vdW-DF-cx predicts that the (10-10) facet of magnesium yttrium nickel silicide MgYNi<sub>2</sub>Si<sub>2</sub> [#164] (t<sub>film</sub> = 13.9 Å) has a work function of 4.44 eV.
r2SCAN gives the point defect Mg<sub>Ga</sub> in gallium niobium oxide GaNbO<sub>4</sub> [#82] (1 in every 4 substituted) a computed maximum gap around the Fermi energy of 5.494 eV and a computed E<sub>gap</sub> (HOMO-LUMO) of 0.000 eV.
r2SCAN predicts that the neutral point defect V<sub>Sn</sub> in silver tin antimonide Ag<sub>2</sub>SnSb [#11] (32-atom supercell, referenced to the pure elements) has a formation energy E<sub>f</sub> of 0.44 eV.
r2SCAN gives the point defect Al<sub>Fe</sub> in manganese iron silicide MnFeSi [#189] (doped with 11.1% aluminum) a cell parameter a of 6.399 Å, a c-axis lattice parameter of 3.101 Å, an average distance from the impurity site to the 4 nearest atoms of 2.484 Å and an atomic volume change ΔΩ/Ω<sub>0</sub> of 0.878 %.